First-principles data

Crystal, Space group, Theory, Result
Ti6RhAl2, P-62m, r2SCAN meta-GGA, average Bader charge of Ti 0.88 e; average Bader charge of Rh -2.29 e; average Bader charge of Al -1.50 e
Cs2Cu2SeS, Amm2, r²SCAN with spin–orbit coupling, spin-orbit-induced spin splitting in the valence band 0.00 meV; spin splitting ΔCB 0.00 meV
YTiNi2, P4/mmm, r2SCAN meta-GGA, compression modulus 120 GPa
Au7InAl2, No. 139, r2SCAN meta-GGA, reflectance (λ = 450 nm) 74 %; reflectance (λ = 550 nm) 75 %; reflectance (λ = 633 nm) 81 %; reflectance (λ = 650 nm) 82 %
Ba8PdAg2Au, No. 10, r2SCAN meta-GGA, average Bader charge of Ba 0.89 e; average Bader charge of Pd -1.89 e; average Bader charge of Ag -1.68 e; average Bader charge of Au -1.85 e
Sc3TlC, No. 221, r2SCAN meta-GGA, 3d-projected electron count per Sc site in the occupied bands 1.7; centroid of the occupied Sc 3d PDOS (EF = 0) -2.02 eV; 6s-projected electron count per Tl site in the occupied bands 1.4; centroid of the occupied Tl 6s PDOS (EF = 0) -7.03 eV; 6p-projected electron count per Tl site in the occupied bands 2.9; centroid of the occupied Tl 6p PDOS (EF = 0) -1.61 eV
CeU4O10, No. 166, r²SCAN+U, "unsigned on-site spin magnetic moment (Ce, w/ SOC) 0.61 μ_B; total spin magnetization with SOC 7.60 μB per formula unit"
PrZnSn, No. 194, r2SCAN meta-GGA, ε1 at 633 nm 3.0; Im(ε) at 633 nm 19
V5Cr4Fe, No. 123, r2SCAN meta-GGA, wavelength of the dip in reflectivity 720 nm; reflectance at the dip 50 %
CaCoSn2, Cmcm, r2SCAN meta-GGA, compression modulus 59 GPa
Na2PuZr2Te6, No. 12, r²SCAN+rVV10, magnitude of the Zr quadrupole coupling constant 10.7 MHz; frequency of the uppermost Zr NQR line 3.18 MHz
BaPtWO6, No. 149, r2SCAN meta-GGA, pressure derivative of the band gap 6.3 meV/GPa; calculated volumetric deformation potential of the energy gap -0.57 eV; calculated volume deformation potential of the minimum direct band gap -0.60 eV; inverse volume compressibility 91.6 GPa
BaAl2Sn2, No. 62, r2SCAN meta-GGA, Fermi-level DOS including spin-orbit effects 0.14 per eV per atom
Fe5Ni3, No. 69, r2SCAN meta-GGA, imaginary part of the interband dielectric function at 3 eV 15; imaginary part of the interband dielectric function at 5 eV 5.7
NaLiPtF6, No. 163, r2SCAN meta-GGA, mean Bader basin volume V_Bader of Na 7.6 Å³; mean Bader basin volume V_Bader of Li 3.5 Å³; mean Bader basin volume V_Bader of Pt 12.3 Å³; mean Bader basin volume V_Bader of F 14.3 Å³
Cs2SeI, I4/mmm, r²SCAN+rVV10, volume per atom 43.4 Å³ per atom